Computed values

Within rev-vdW-DF2//r2SCAN+rVV10, the reaction Ta(NtBu)(NMe2)3 → Ta(NMe2)3* + NtBu* (Ta(NtBu)(NMe2)3 = (tert-butylimido)tris(dimethylamido)tantalum) on bare (110) face of tungsten (1.13 nm² supercell) (remark: r2SCAN+rVV10 missed its lab check on barriers; crowded by its periodic images) is found to have an activation barrier from the adsorbed state of 0.78 eV and an apparent activation energy relative to the separated reactants of -3.21 eV.

The reaction B(CH3)3(g) → B(CH3)2* + CH3* (dissociative adsorption) at two neighbouring top atoms (bare Si and bare Si) on otherwise H-covered 4H-SiC(0001) (0.98 nm² cell) was studied in RPBE//r2SCAN+rVV10 (remark: r2SCAN+rVV10 missed its lab check on barriers; a spin crossing wasn't calculated), where its activation energy from the adsorbed state equals 0.15 eV, its reverse activation energy equals 1.85 eV and its maximum uphill energy along the reaction pathway, from any state to any later one equals 0.45 eV.

The reaction O-[C3H9Si]* + Hf(NEtMe)4 → O-Hf(NEtMe)3* + [C3H9Si]NEtMe (Hf(NEtMe)4 = tetrakis(ethylmethylamido)hafnium) at a full inhibitor layer of (dimethylamino)trimethylsilane (bound by SiMe3(NMe2) + H* → SiC3H9* + C2H7N; 2.5 per nm²), less one molecule per cell, on amorphous HfO2 with 6.7×10¹⁴ OH/cm² (1.19 nm² supercell) was studied in ωB97M-V//r2SCAN+rVV10 (remark: not checked against measurements; crowded by its periodic images; one patch of a glass that a learned potential made; other bonds change too), where its activation barrier from the adsorbed state equals 1.29 eV.

Within HSE06-D3(BJ)//r2SCAN+rVV10 with a CCSD(T) cluster correction, the etch step (*N)2(*NH)SiF + HF(g) → (*N)2SiF2···*NH2 (HF adding across the Si-N back bond (to *NH); biaxially strained by -4%) on β-Si3N4(0001) with 6.0 NH2 and 6.0 NH per nm² (1.38 nm² cell) (remark: r2SCAN+rVV10 missed its lab check on barriers; a lower path may exist) is found to have an activation energy from the adsorbed state of 1.58 eV, an E_TS (relative to separated reactants) of 1.15 eV and a reverse activation energy of 0.76 eV.

Within r2SCAN+rVV10, the reaction [C4H12NSi]* + Mo(C6H6)2 → [C4H12NSi]Mo(C6H6)* + C6H6 at a full inhibitor layer of bis(dimethylamino)dimethylsilane (bound by SiMe2(NMe2)2 + H* → SiC4H12N* + C2H7N; 1.8 per nm²), less one molecule per cell, on amorphous Al2O3 with 7.2×10¹⁴ OH/cm² (1.11 nm² supercell) (remark: not checked against measurements; an unconfirmed saddle; one patch of a glass that a learned potential made; the slab has a lower form) is found to have an activation barrier from the adsorbed state of 3.02 eV.

Within rev-vdW-DF2//r2SCAN+rVV10, the reaction O-H* + Mo(NMe2)4 → O-Mo(NMe2)3* + HNMe2 (Mo(NMe2)4 = tetrakis(dimethylamido)molybdenum) on methylated amorphous SiO2 as a model for SiOCH, with 2.8 Si–CH3 nm⁻² and 1.4 OH nm⁻² (1.45 nm² supercell) (remark: r2SCAN+rVV10 missed its lab check on barriers; one patch of a glass that a learned potential made; the slab may have a lower form) is found to have an activation barrier from the adsorbed state of 0.12 eV and an apparent activation energy relative to the separated reactants of -0.73 eV.

The reaction SiMe3Cl → SiMe3* + Cl* (SiMe3Cl = chlorotrimethylsilane) on bare Ru(0001) (1.01 nm² cell) was studied in optB88-vdW//r2SCAN+rVV10 (remark: r2SCAN+rVV10 missed its lab check on barriers), where its activation barrier from the adsorbed state equals 0.65 eV and its apparent activation energy relative to the separated reactants equals -0.11 eV.

Within RPBE//r2SCAN+rVV10, the reaction SiH3CH3(g) → SiH2CH3* + H* (dissociative adsorption; SiH2CH3 goes to the Si rest atom and H to the Si adatom) at an adatom and the nearest rest atom (bare Si and bare Si) on clean Si(111)-2×2 with adatoms (1.54 nm² cell) (remark: r2SCAN+rVV10 missed its lab check on barriers) is found to have an activation energy from the adsorbed state of 0.77 eV, a TS energy vs. separated reactants of 0.90 eV, a reverse activation energy of 2.18 eV and a maximum uphill energy along the reaction pathway, from any state to any later one of 0.90 eV.

Within rev-vdW-DF2//r2SCAN+rVV10, the reaction Hf(NMe2)3* → Hf(NMe2)2* + NMe2* (further dissociation; following Hf(NMe2)4 → Hf(NMe2)3* + NMe2*; the grafted Hf is bonded to three O of the surface) on bare anatase TiO2(101) (1.16 nm² cell) (remark: not checked against measurements) is found to have an activation energy E_a of 2.34 eV, a reverse activation energy of 1.08 eV and a maximum uphill energy along the reaction pathway, from any state to any later one of 2.34 eV.

Within r2SCAN+rVV10, the reaction SiH2(NEt2)2 → SiH(NEt2)2* + H* (SiH2(NEt2)2 = bis(diethylamino)silane) on bare Cu(111) (1.48 nm² cell) (remark: this method missed its lab check on barriers) is found to have an activation barrier from the adsorbed state of 0.08 eV and an apparent activation energy relative to the separated reactants of -1.71 eV.

The reaction MoO2Cl2 → MoO2Cl* + Cl* (dissociative adsorption) on bare InAs(110) (1.57 nm² cell) was studied in HSE06-D3(BJ)//r2SCAN+rVV10 (remark: r2SCAN+rVV10 missed its lab check on barriers), where its activation energy from the adsorbed state equals 0.22 eV, its TS energy vs. separated reactants equals -1.39 eV and its reverse activation energy equals 0.53 eV.

The reaction [C6H6N]* + MoCl5 → Cl* + [C6H6N]MoCl4 at a full inhibitor layer of aniline (bound by aniline + OH* → C6H6N* + H2O; 4.2 per nm²) on Cu2O(100) with 5.6 bridging OH per nm² (a model of copper's native oxide) (1.43 nm² cell) was studied in optB88-vdW//r2SCAN+rVV10 (remark: not checked against measurements; a surface atom is drawn up, over an unknown barrier; from a constrained structure, not a true saddle; its electronic state is in doubt; the adsorbed precursor is ionized, so this holds only at about one per cell), where its activation barrier from the adsorbed state equals 2.36 eV.

Within rev-vdW-DF2//r2SCAN+rVV10, the reaction Si2H6(g) → SiH3* + SiH3* (dissociative adsorption; SiH3 goes to the Ge adatom and SiH3 to the Ge rest atom) at an adatom and the nearest rest atom (bare Ge and bare Ge) on clean Ge(111)-2×2 with adatoms (1.66 nm² cell) (remark: r2SCAN+rVV10 missed its lab check on barriers) is found to have an activation energy from the adsorbed state of 0.90 eV, a TS energy vs. separated reactants of 0.55 eV, a reverse activation energy of 1.52 eV and a maximum uphill energy along the reaction pathway, from any state to any later one of 0.90 eV.

Within rev-vdW-DF2//r2SCAN+rVV10, the reaction [C4H7O]* + RuCp2 → C5H5* + [C4H7O]Ru(C5H5)* (RuCp2 = bis(cyclopentadienyl)ruthenium) at a full inhibitor layer of butanal (bound by butanal → C4H7O* + ½ H2; 5.6 per nm²) on pristine TiN(100) (1.78 nm² supercell) (remark: not checked against measurements; from a constrained structure, not a true saddle; its electronic state is in doubt) is found to have an activation barrier from the adsorbed state of 5.82 eV.

The reaction O-H* + Ru(EtCp)(NC4H4) → O-Ru(NC4H4)* + EtCpH (Ru(EtCp)(NC4H4) = (ethylcyclopentadienyl)(pyrrolyl)ruthenium) on amorphous MoO3 surface bearing 4.1 OH groups per square nanometer, a model of the native oxide on Mo metal (1.46 nm² supercell) was studied in r2SCAN+rVV10 (remark: this method missed its lab check on barriers; one patch of a glass that a learned potential made), where its activation barrier from the adsorbed state equals 1.46 eV and its apparent activation energy relative to the separated reactants equals 0.03 eV.

The etch step CF4(g) → CF3 (on 3 Ti) + F (on 3 Ti) (CF4 breaking its C-F bond) on Ti(0001) at zero adsorbate coverage (1.19 nm² surface cell) was studied in r2SCAN+rVV10 (remark: not checked against measurements; r2SCAN+rVV10's magnetism here may be an artefact), where its activation energy from the adsorbed state equals 0.82 eV, its E_TS relative to the separated reactants equals 0.66 eV, its reverse activation energy equals 4.19 eV and its effective activation energy E_a,eff (largest uphill climb from any state to a later one) equals 0.82 eV.